First-principles data

[r2SCAN+rVV10] GaCuGeP₃ in No. 122: ΔE_f = -0.20 eV per atom
[r2SCAN+rVV10] TcCCl₇ in No. 38: density = 2.32 g/cc, energy relative to the most stable decomposition products = 288 meV atom⁻¹, cohesion energy = 3.04 eV per atom, N(E_F) = 0.51 per eV per atom
[r2SCAN+rVV10] BiSnCr₂ in No. 187: ΔE_f = 0.13 eV per atom
[PET-MAD, harmonic, on a structure that the potential relaxed and DFT didn't] Cu5GaO4 in P-3m1: MLIP-predicted lowest ω_opt(Γ) (< 0 if imaginary) = 16 cm-1, ML-potential frequency of the top Gamma-point phonon excluding the LO shift = 749 cm-1, lowest phonon frequency at cell-doubling wavevectors from a machine-learning potential (negative if imaginary) = 7 cm-1, frequency of the most unstable phonon mode with a machine-learned interatomic potential (negative, or 0 if all modes are stable) = 0 cm-1, MLIP maximum phonon frequency = 749 cm-1, MLIP-predicted mean phonon wavenumber = 299 cm-1